## tetragonal CaLi₂O₄Si (I4̄2m)
PET-OMAD-S (machine-learned potential) results
Tr(κL)/3 at 300 K: 6.560 W/(m K)
phonon thermal conductivity perpendicular to the c-axis at 300 K: 7.491 W/(m K)
lattice thermal conductivity κL along c at 300 K: 4.696 W/(m K)
average κL at 300 K (isotopically pure): 6.657 W/(m K)

## hexagonal AuSnY (P6₃mc)
DFT (LDA) results
DOS near EF (about ±0.2 eV): 0.142 states/eV per atom

## BaSr3N2Br2 (Pm)
PET-OMAD-S (machine-learned potential) results
average volume per atom: 25.0 Å³/atom

## rhombohedral BInPSb (R3m), +1.5% isotropic strain within the (0001) plane
HSE06@PBE results
calculated band gap: 1.12 eV

## rock-salt PbSe
DFT-PBEsol results
remark: without LO-TO splitting
highest-frequency Γ mode without LO–TO splitting: 44 1/cm
observed: zone-centre TO phonon = 44 cm⁻¹ (NaCl type, 77 K)

## cubic Ga₃InN (Pm3̄m)
DFT-PBEsol results
crystal density: 6.710 g/cm^3
nearest-neighbor distance averaged over all atoms: 2.368 Å
lattice parameter a: 4.373 Å
mean distance between the gallium site and the 2 closest atoms: 2.187 Å

## zinc-blende AlAs (F-43m), +1.6% biaxial strain in the (111) plane
DFT-r2SCAN results
average electron effective mass: 0.32 m_0
observed: unstrained AlAs (zincblende, F-43m): electron mass = 0.35 m_e (300 K)

## α-Sn (Fd-3m), -2% biaxial strain in the (001) plane
DFT-PBEsol results
speed of sound (longitudinal, polycrystalline): 3.637 km/s
transverse wave speed cT in a polycrystalline solid: 1.964 km/s
θD from the mean sound velocity: 201.3 K
observed: unstrained Sn (I41/amd): longitudinal speed of sound = 3.32 km/s (293 K, isotropic solid), transverse speed of sound = 1600 m/s (polycrystal); unstrained Sn (gray, Fd-3m): Debye temperature = 210 K

## C54 Si₂Ti, 6 GPa
DFT-PBE results
DOS near EF (about ±0.2 eV): 0.362 states/eV per atom

## lithium niobite (LiNbO₂)
PET-OMAD-S (machine-learned potential) results
stiffness matrix element C44: 62.54 GPa
Hill-averaged Poisson ratio: 0.219
speed of sound (longitudinal, polycrystalline): 7.120 km/s
transverse wave speed cT in a polycrystalline solid: 4.272 km/s
θD from the mean sound velocity: 666.8 K

## LaPd2As2 (I4/mmm)
DFT-r2SCAN results
average volume per atom: 19.6 Å³/atom

## cubic OV (Pm3̄m)
DFT-PBEsol results
bulk modulus B: 283 GPa

## trigonal AgRhRu₂ (P3m1)
PET-OMat-S (machine-learned potential) results
ΔHf: 0.18 eV/atom

## tetragonal AlCuTi₂ (P4/mmm)
EAM (force field) results
average volume per atom: 16.0 Å³/atom

## cubic ordered K₁.₇₅Li₀.₂₅S (P4̄3m)
PET-OMAD-S (machine-learned potential) results
ΔHf: -1.05 eV/atom

## trigonal Al₂CuRh (P3m1)
DFT-PBEsol results
crystal density: 6.581 g/cm^3
nearest-neighbor distance averaged over all atoms: 2.502 Å
lattice parameter a: 2.796 Å
c-axis length: 8.213 Å
mean distance between the rhodium site and the 12 closest atoms: 2.679 Å